[SbF5(H2O)](aq), octahedral, singlet by ωB97M-V/SMD//B3LYP-D4 with no outer waters → Sb partial atomic charge (IAO) 2.68 e, mean partial charge per fluorine ligand in the intrinsic atomic orbital basis -0.59 e, net IAO charge on the coordinated water molecule 0.29 e, highest IAO charge on any H atom 0.477 e
aqueous [SbCl3(H2O)], seesaw, singlet by ωB97M-V/SMD//B3LYP-D4 with no outer waters → Sb partial atomic charge (IAO) 1.30 e, mean partial charge per chlorine ligand in the intrinsic atomic orbital basis -0.47 e, net IAO charge on the coordinated water molecule 0.10 e, highest IAO charge on any H atom 0.428 e
[SbF(OH)2(H2O)](aq), seesaw, singlet by ωB97M-V/SMD//B3LYP-D4 with no outer waters → Sb partial atomic charge (IAO) 1.68 e, q_IAO(F ligand) -0.69 e, average net charge per OH⁻ ligand from IAO population analysis -0.54 e, net IAO charge on the coordinated water molecule 0.10 e, highest IAO charge on any H atom 0.426 e